compound & symmetry & method & formation energy [eV per atom] \\
\hline
Zr$_{6}$FeBi$_{2}$ & P-62m & hybrid DFT (HSE06) & -0.25 \\